DFT results

amorphous InGaO_x (In/Ga = 1/1), O atom (of those within 4 Å) whose 1s level changes most at an O vacancy (charge +2) by r2SCAN with half a core hole (remark: such values missed their lab check; a learned potential made the glass; some sites aren't minima in HSE06; some sites include a lasting rearrangement of the glass) => ΔE_centroid(O K-edge), defect minus pristine at the same atom, mean of 3 sites bonded to 3 In -0.15 eV, site-averaged oxygen K-edge X-ray absorption centroid shift (9 sites bonded to 3 indium and 1 gallium atoms, each referenced to the same atom without the defect) -0.16 eV, ΔE_centroid(O K-edge), defect minus pristine at the same atom, mean of 3 sites bonded to 4 In -0.14 eV, site-averaged oxygen K-edge X-ray absorption centroid shift (9 sites bonded to 1 indium and 2 gallium atoms, each referenced to the same atom without the defect) 0.06 eV
a-InGaZnO (In:Ga:Zn = 3:1:1), hydroxyl's O at interstitial H (charge +1) by r2SCAN with a full core hole (remark: such values missed their lab check; a learned potential made the glass; some sites aren't minima in HSE06; some sites include a lasting rearrangement of the glass) => shift in the centre of gravity of the O K-edge absorption with respect to the same atom in the absence of the defect, mean across 32 sites 0.98 eV, change in centroid energy of an atom's O K-edge absorption on introducing the defect, lowest of 32 sites 0.59 eV, ΔE_centroid (O K-edge XAS, same atom with defect minus without, max over 32 sites) 1.60 eV, 1σ spread in the O K-edge centroid shift across 32 sites 0.21 eV, site-averaged oxygen K-edge X-ray absorption centroid shift (5 sites bonded to 2 indium and 1 zinc atoms, each referenced to the same atom without the defect) 1.02 eV, ΔE_centroid(O K-edge), defect minus pristine at the same atom, mean of 13 sites bonded to 3 In 0.96 eV
amorphous InGaO_x (In/Ga = 1/2), O atom (of those within 4 Å) whose 1s level changes most at an O vacancy (charge 0) by r2SCAN with a full core hole (remark: such values missed their lab check; a learned potential made the glass; some sites may ionize in a larger cell; some sites include a lasting rearrangement of the glass) => shift in the centre of gravity of the O K-edge absorption with respect to the same atom in the absence of the defect, mean across 33 sites -0.04 eV, change in centroid energy of an atom's O K-edge absorption on introducing the defect, lowest of 33 sites -0.50 eV, ΔE_centroid (O K-edge XAS, same atom with defect minus without, max over 33 sites) 0.45 eV, 1σ spread in the O K-edge centroid shift across 33 sites 0.24 eV, ΔE_centroid(O K-edge), defect minus pristine at the same atom, mean of 4 sites bonded to 3 Ga -0.04 eV, site-averaged oxygen K-edge X-ray absorption centroid shift (9 sites bonded to 2 indium and 1 gallium atoms, each referenced to the same atom without the defect) 0.08 eV
glassy In2O3, O atom (of those within 4 Å) whose 1s level changes most at an O vacancy (charge +2) by r2SCAN with a full core hole (remark: such values missed their lab check; a learned potential made the glass; some sites aren't minima in HSE06; some sites include a lasting rearrangement of the glass) => shift in the centre of gravity of the O K-edge absorption with respect to the same atom in the absence of the defect, mean across 29 sites -0.05 eV, change in centroid energy of an atom's O K-edge absorption on introducing the defect, lowest of 29 sites -0.52 eV, ΔE_centroid (O K-edge XAS, same atom with defect minus without, max over 29 sites) 0.34 eV, 1σ spread in the O K-edge centroid shift across 29 sites 0.23 eV, ΔE_centroid(O K-edge), defect minus pristine at the same atom, mean of 17 sites bonded to 3 In -0.02 eV, ΔE_centroid(O K-edge), defect minus pristine at the same atom, mean of 11 sites bonded to 4 In -0.08 eV
a-InGaZnO (In:Ga:Zn = 1:1:2), hydroxyl's O at interstitial H (charge +1) by r2SCAN with half a core hole (remark: such values missed their lab check; a learned potential made the glass; some sites include a lasting rearrangement of the glass) => site-averaged oxygen K-edge X-ray absorption centroid shift (3 sites bonded to 1 indium and 1 gallium atoms, each referenced to the same atom without the defect) 1.31 eV, O K-edge XAS centroid shift versus the same atom in the defect-free cell, averaged over 3 sites with 1 In, 1 Ga and 1 Zn neighbours 1.47 eV, site-averaged oxygen K-edge X-ray absorption centroid shift (9 sites bonded to 1 indium and 2 zinc atoms, each referenced to the same atom without the defect) 1.36 eV, ΔE_centroid(O K-edge), defect minus pristine at the same atom, mean of 3 sites bonded to 3 Zn 1.45 eV